Computed values

amorphous Sc2O3 with one added Ru atom, charge state +4, E_F at midgap, averaged over the lowest-energy site of each cell by PBEsol on r2SCAN geometries (remark: not checked against measurements; a learned potential made the glass) → E_sol (ref. bulk Ru) 3.83 eV, solution energy relative to a free ruthenium atom -3.94 eV
(101) surface of α-cristobalite SiO2 with 4.9 Q³ silanols per nm², reaction O-Si(NCO)3* + NH3 → O-Si(NCO)2(NH2)* + HNCO (co-reactant's ligand exchange; following O-H* + Si(NCO)4 → O-Si(NCO)3* + HNCO; the grafted Si is bonded to one O of the surface), simulation cell of area 1.63 nm² by HSE06-D3(BJ)//r2SCAN+rVV10 (remark: not checked against measurements; the reference surface relaxed to a lower form) → pre-reaction adsorption energy (negative = energetically favorable) -0.72 eV, reaction energy ΔE at the best site sampled, with reactants and products at infinite separation 0.12 eV
amorphous In-Ga-O with In:Ga = 1:2, O atom (neighbours Ga at 1.85 Å (which has 4 O), Ga at 1.90 Å (5 O), In at 2.11 Å (5 O); 2.6 Å from the defect) at an O vacancy (charge +2; the missing O was bonded to 3 Ga; nearest metals Ga at 1.8 Å, Ga at 2.1 Å, Ga at 2.8 Å, In at 3.1 Å and Ga at 3.5 Å) by r2SCAN (remark: such values missed their lab check; a learned potential made the glass) → ¹⁷O quadrupolar coupling constant C_Q 5.80 MHz, EFG asymmetry parameter η 0.15
AlIr [Pm-3m, cubic], vacancy-mediated iron diffusion, on the Al sublattice, in a pair with one Al vacancy by optB86b-vdW on r2SCAN geometries (remark: not checked against measurements) → solute–vacancy binding enthalpy at 0 K (positive when the pair is bound) -0.08 eV
reaction Ru(Me-amd)2(CO)2* + O* → Ru(CH3NC(CH3)NCH2)(Me-amd)(CO)2* + OH* on Ru(0001), Me-amd: N,N'-dimethylacetamidinate by rev-vdW-DF2 (remark: this method puts whole depositions too far uphill) → energy of reaction with all species adsorbed separately 0.25 eV
AlCo [Pm-3m, cubic], uniaxial tension along [111] superimposed on a constant hydrostatic pressure of 8 GPa, other stress components relaxed, stress and strain relative to the hydrostatic state by r2SCAN (remark: run without spin, though a magnetic state lies lower at the highest stress) → enthalpy per atom at 15% tensile strain relative to zero strain 210.8 meV atom⁻¹, enthalpy per atom at 17.5% tensile strain relative to zero strain 267.3 meV atom⁻¹, enthalpy per atom at 20% tensile strain relative to zero strain 325.7 meV atom⁻¹, enthalpy per atom at 22.5% tensile strain relative to zero strain 385.0 meV atom⁻¹, enthalpy per atom at 25% tensile strain relative to zero strain 444.5 meV atom⁻¹, enthalpy per atom at 27.5% tensile strain relative to zero strain 503.7 meV atom⁻¹
elementary step HCOOH* ⟶ HCOO* + H* on a Rh(111) surface precovered with hexafluoroacetylacetonate at 1.3 nm⁻², 1.57 nm² cell, hfac: hexafluoroacetylacetonate by RPBE//rev-vdW-DF2 (remark: any barrier to entering the layer is left out) → E_TS relative to the gas-phase reactant 0.54 eV
bare anatase TiO2(101), F atom (bonded to B, and to Ti of the surface) of intact adsorbed BF3, coverage 0.86 per nm² by r2SCAN+rVV10 → bond distance R(F–B) 1.54 Å, F(adsorbate)-Ti(surface) bond distance 2.03 Å, vertical distance above the highest heavy atom of the adsorbate-free surface 1.2 Å
alpha-Al2O3 [R-3c], C on Al's site next to La on Al's site, in its lowest form at each charge by HSE06 (remark: the supercell may bias an open shell's anisotropy; its two charges lie on unlike sites or axes; not checked against measurements) → ε(+1/0) − E_VBM at ΔV/V = -1.5% (hydrostatic) 4.516 eV, ε(+1/0) − E_VBM at ΔV/V = +1.5% (hydrostatic) 4.521 eV, CTL (+1/0) referenced to the valence band edge, -2% in-plane biaxial strain on (001) 4.883 eV, CTL (+1/0) referenced to the valence band edge, +2% in-plane biaxial strain on (001) 3.960 eV, (+1/0) charge transition level above the VBM at -1% strain under uniaxial stress along [100], most favorable defect orientation 4.543 eV, (+1/0) charge transition level above the VBM at +1% strain under uniaxial stress along [100], most favorable defect orientation 4.348 eV
am-In2O3, In atom (with a share of the trapped electrons; neighbours O at 2.12, 2.14, 2.22 and 2.25 Å; nearest metal In at 3.16 Å; 2.46 Å from the defect) at interstitial H (charge -1; as a hydroxyl; nearest metals In at 2.5 Å, In at 2.7 Å, In at 2.8 Å, In at 2.9 Å and In at 2.9 Å) by LAK on r2SCAN geometries (remark: such values missed their lab check, which had only other elements; a learned potential made the glass; it may ionize in a larger cell; metals trap two of the electrons, and in HSE06 such forms are almost never as stable as charge +1; includes a lasting rearrangement of the glass) → ¹¹⁵In quadrupolar coupling constant C_Q -138 MHz, EFG asymmetry parameter η 0.57
β-Si3N4(0001) surface terminated with 6.0 NH2 and 6.0 NH per nm², band of the Si-N stretch of NH bonded to Hf and Si (one mode per cell) at the reacting site after the step N-Hf(NH2)(NEtMe)2* + NH3 → N-Hf(NH2)2(NEtMe)* + HNEtMe (earlier: Hf(NEtMe)4 binds at N-H and loses NEtMe as HNEtMe, then NH3 replaces the grafted group's NEtMe with NH2, releasing HNEtMe), simulation cell of 1.5 nm² by rev-vdW-DF2 (remark: not checked against measurements; the product may have lower forms) → absolute IR intensity A per cell (E-field perpendicular to the surface) 77 km/mol
intermediate of the gas-phase ligand exchange AlH(C2H5)2 + AlH3 → AlH2(C2H5) + AlH2(C2H5), singlet, with both the reactant and the product bonds by PBE0-D3(BJ)//ωB97X-D3(BJ) (remark: not checked against measurements) → enthalpy at 298 K with respect to the infinitely separated reactants -130.1 kJ mol⁻¹
monoclinic ZrO2, substitutional rhodium impurity at the zirconium site, charge +1, spin 1, about C1 symmetry, nucleus: O with 1 Rh at 1.91 Å and 2 Zr at 2.13 to 2.14 Å, 1.91 Å from the atom with the most spin, mean of 2 alike by HSE06 → oxygen-17 hyperfine interaction tensor eigenvalue closest to zero 1.88 MHz, oxygen-17 hyperfine interaction tensor eigenvalue with the middle absolute value 4.56 MHz, principal component of A(¹⁷O) with the largest absolute value -23.3 MHz, core contribution to the ¹⁷O Fermi contact term 5.61 MHz
Al [Fm-3m, cubic], vacancy-mediated gallium diffusion, on the Al sublattice, in a pair with one Al vacancy by PBEsol on r2SCAN geometries (remark: the same calculation in r2SCAN missed its lab check on differences between solutes) → activation energy of diffusion with equilibrium vacancies 1.26 eV, activation energy for diffusion with a frozen-in vacancy concentration 0.57 eV
a single Ni adatom on monolayer WS2 under 3% of biaxial tension by r2SCAN+rVV10 → d_min(adatom–S) at the lowest-energy adsorption site 2.12 Å, height above the topmost atom of the clean surface at the most stable adsorption site 0.92 Å, Bader charge at the most stable site 0.38 e, absolute Hirshfeld spin moment of the adatom at its most stable site 0.00 μB
SrTiO3 in non-crystalline form, reaction Ti-O + H2 → Ti-H + H-O of one molecule with one Ti-O bond, at a representative 1.74 Å Ti–O bond, attacked Ti coordinated by 5 O, leaving O by 1 Ti and 3 Sr at 111°, 127° and 142° to the bond by r2SCAN+rVV10 (remark: a learned potential made the glass; other bonds change too) → zero-point vibrational energy correction for the pre-reactive complex with respect to the separated molecule and glass 0.17 eV
perovskite cell of 8 SrTiO3 units with 4 of its strontium atoms replaced by calcium, one SQS, (111) film clamped to the SrRuO3 lattice, space group P1, pseudocubic axes a ≤ b ≤ c by PBEsol on r2SCAN+rVV10 geometries (remark: not checked against measurements) → average Born effective charge of Sr along the a axis 2.48 e, avg. Sr Born effective charge (BEC, bb component) 2.54 e, average dynamical effective charge of strontium in the c direction 2.65 e, average Born effective charge of Ca along the a axis 2.58 e, avg. Ca Born effective charge (BEC, bb component) 2.53 e, average dynamical effective charge of calcium in the c direction 2.49 e
clean TaC(100) slab, etch step XeF2(g) → 2 F (each on 1 Ta) + Xe (on 1 Ta) (XeF2 breaking its Xe-F bond), cell area 1.29 nm² by r2SCAN+rVV10 (remark: not checked against measurements) → reaction energy from the separated reactants to the product -8.07 eV
Ag(111) + 10.4 F/nm² (adsorbed on the bare surface), reaction 1/2 F2(g) → F(surface), cell area 0.86 nm² by rev-vdW-DF2//r2SCAN+rVV10 (remark: r2SCAN+rVV10 missed its lab check; a rebuilt layer, which a real surface needn't reach) → average reaction energy from zero to this coverage -2.27 eV, ΔE_r averaged over the coverage interval starting at 7.0 nm⁻² and ending at this coverage -2.03 eV
perovskite SrZrO3 with 1 In for Zr and 1 interstitial H in 8 formula units, lowest arrangement found, stress-free, space group P1 by r2SCAN+rVV10 (remark: not checked against measurements) → mean strontium–ligand distance 2.660 Å, minimum Sr bond distance d_min 2.453 Å, effective CN of Sr atoms 7.6, maximum displacement of strontium atoms from their ideal sites 0.30 Å, mean zirconium–ligand distance 2.098 Å, minimum Zr bond distance d_min 1.965 Å
dissociation step *CH3C(O)2CHC(CH3)O → *CH3C(CH)O + *CH3C(O)O on the (111) facet of Pt by harmonic transition-state theory on RPBE//rev-vdW-DF2 → log10 k_f(200 °C) in s⁻¹ 12.2, log10 k_f(300 °C) in s⁻¹ 12.3, log10 k_f(400 °C) in s⁻¹ 12.5, log10 of the site-normalized backward rate constant in s⁻¹ at unit coverages, 300 °C -5.2
clean, distorted cubic TaN(100) surface, B atom (bonded to 3 F, and to N of the surface) of intact adsorbed BF3, surface coverage 0.65 nm⁻² by PBEsol ΔSCF on r2SCAN+rVV10 geometries (remark: not checked against measurements; the thin slab distorts; the surface is metastable, as it has a lower form; the slab is probably too thin, so it may be 0.4 eV off) → B 1s BE shift from B with 3 bonded F neighbors in BF3 vapor (WF of the adsorbate-free surface added) -5.05 eV
amorphous In-Ga-Zn oxide (In:Ga:Zn = 5:1:6), Zn atom (bonded to 4 O; 3.10 Å from the defect) at an O vacancy (charge +2; the missing O was bonded to 1 In, 1 Ga and 2 Zn; nearest metals Zn at 1.9 Å, Zn at 2.2 Å, Ga at 2.4 Å, In at 2.6 Å and Zn at 3.1 Å) by LAK on r2SCAN geometries (remark: such values missed their lab check; a learned potential made the glass) → electric quadrupole interaction constant C_Q(⁶⁷Zn) 15.7 MHz
NbSi2 [P6222, hexagonal], freestanding [0001]-oriented nanowire, 1.01 nm in diameter,, longitudinal transport at 300 K, one 36-atom Nb12Si24 unit per period by PBEsol on rescaled r2SCAN geometries (remark: not checked against measurements; partly reconstructed from the ideal cut; functionals differ widely on its moments; its moments gain little, and may vanish with more k-points) → ballistic conductance for a Fermi level shift of -0.2 eV 2.85 G₀, ballistic conductance for a Fermi level shift of -0.1 eV 2.50 G₀, ballistic conductance for a Fermi level shift of +0.1 eV 3.68 G₀, ballistic conductance for a Fermi level shift of +0.2 eV 3.25 G₀
α-PdCl2(110), top Pd atom (originally bonded to 4 Cl) carrying 2 N2H4, cell area 1.55 nm² by r2SCAN+rVV10 → Bader charge of the Pd atom 0.70 e, summed ligand Bader charge 0.71 e, Pd atom outward displacement 1.68 Å, shortest bond length between the Pd atom and the surface 2.34 Å, number of remaining Pd–surface bonds 1
Al(C2H5)Cl2 on the Al/Ru-terminated (110) surface of RuAl by rev-vdW-DF2 → ΔZPE of adsorption -0.02 eV, adsorbate net charge from Bader charge analysis -0.11 e, ΔWF on adsorption, 1.01 nm² per adsorbate -0.10 eV, maximum harmonic vibrational wavenumber of the adsorbate 3001 cm-1
ZnInGaO4 [R3m], Ir on Zn's site, ordered model, charge +3, no free-carrier scattering, 1e20 defects/cm³, averaged over directions by PBEsol (partly with r2SCAN force constants) + T-matrix and Boltzmann transport (remark: the same calculation in r2SCAN missed its lab check on dopants that give free carriers; the defect's scattering is probably a little low; the real, disordered material conducts heat much less well; probably a little high, from the phonon mesh) → reduction in lattice thermal conductivity at 300 K 32 %, additional thermal resistivity at 300 K 21 m K/kW
clean Si(100) with a buckled-dimer p(2×2) reconstruction, reaction SiH(NMe2)3 → SiH(NMe2)2* + NMe2* (dissociative adsorption), simulation cell of area 1.18 nm² by HSE06-D3(BJ)//r2SCAN+rVV10 (remark: r2SCAN+rVV10 missed its lab check on barriers) → reaction barrier with respect to the adsorbed initial state 0.63 eV, transition-state energy relative to the separated reactants -1.70 eV
clean W(110), band of the wag of CH2 bonded to C and Ru (2 modes per cell) at the reacting site after the step Ru(dmbd)(CO)3 → Ru(dmbd)(CO)2* + CO* (dmbd = 2,3-dimethylbutadiene), simulation cell of 1.1 nm² by PBEsol (remark: not checked against measurements; the product may have lower forms) → absolute IR intensity A per cell (E-field perpendicular to the surface) 0.1 km/mol
gaseous Sn(MeCp)2, name: bis(methylcyclopentadienyl)tin by binary-encounter-Bethe (BEB) theory on G0W0 levels//ωB97X-D3(BJ) (remark: not checked against measurements) → electron energy at which the ionization cross section peaks 66 eV
MgO [Fm-3m], Au on Mg's site, charge +2, spin 1/2, about D4h symmetry, nucleus: O with 1 Au at 2.02 Å and 5 Mg at 2.15 to 2.26 Å, 2.02 Å from the atom with the most spin, mean of 4 alike by r2SCAN on HSE06 geometries → ¹⁷O quadrupolar coupling constant C_Q -8.57 MHz, Voronoi spin population of the atom 0.025 electrons
H_Ni in NiAl(100) (Al-terminated, site depth 4.3 Å), vacancy formation included, H at the side of the vacancy by r2SCAN+rVV10 on rescaled rev-vdW-DF2 geometries (remark: the same calculation in rev-vdW-DF2 missed its lab check on pure metals; the clean slab may be magnetic; run without spin, though it may be magnetic) → H-for-Ni substitution energy vs. ½ H2(g) and ferromagnetic bulk Ni 1.62 eV